Ca₂O₄Ti in I4/mmm, no. 139 by r²SCAN → formation energy -3.38 eV atom⁻¹
As₃CsMg₂Zn₂ in Pmmm, no. 47 by WC (remark: doubtful: it includes the strain energy of another functional's geometry) → formation energy -0.50 eV atom⁻¹
Sn6Te5Se in C2/m by BLYP (remark: doubtful: it includes the strain energy of another functional's geometry) → formation energy -0.22 eV atom⁻¹
Mo₅NbTi in Fmm2, no. 42 by HSE → formation energy -0.04 eV atom⁻¹
C₃In₅P in P6₃mc, no. 186 by revTPSS (remark: doubtful: it includes the strain energy of another functional's geometry) → formation energy 0.74 eV atom⁻¹
Mo₃W₅ in Im3̄m, no. 229 by r2SCAN+D3(BJ)-ATM → formation energy 0.00 eV atom⁻¹
AlSc₆Zn₅ in Cmmm, no. 65 by r²SCAN → formation energy -0.43 eV atom⁻¹
cadmium selenide in Cmcm, no. 63 by PET-OMAD-S (machine-learned potential) (remark: doubtful: it includes the strain energy of another functional's geometry) → formation energy -0.37 eV atom⁻¹ [experiment: CdSe (wurtzite, P63mc): formation enthalpy = -34.6 kcal/mol (298 K)]
CsLi₃O₁₂Ta₄ in Im3̄, no. 204 by r²SCAN → formation energy -2.81 eV atom⁻¹
Pd₂Si₂Sr in P4/nmm, no. 129 by GGA-PBEsol → formation energy -0.78 eV atom⁻¹
Co₂GaGeNb₂ in Pmc2₁, no. 26 by MACE-MPA-0 (machine-learned potential) → formation energy -0.37 eV atom⁻¹
Ni3Ag5 in Cmmm, spins ferromagnetic by MS-PBEl (remark: doubtful: it includes the strain energy of another functional's geometry) → formation energy 0.27 eV atom⁻¹
Os₃Pd₄ in C2/m, no. 12 by GGA-PBEsol → formation energy 0.18 eV atom⁻¹
AsBi₅Ga₆ in R3, no. 146 by MS0 (remark: doubtful: it includes the strain energy of another functional's geometry) → formation energy 0.00 eV atom⁻¹
BaO₈V₂Zr in P3̄m1, no. 164 by r²SCAN → formation energy -3.12 eV atom⁻¹
Mo2Re2S5Te3 in P3m1 by LDA (remark: doubtful: it includes the strain energy of another functional's geometry) → formation energy -0.45 eV atom⁻¹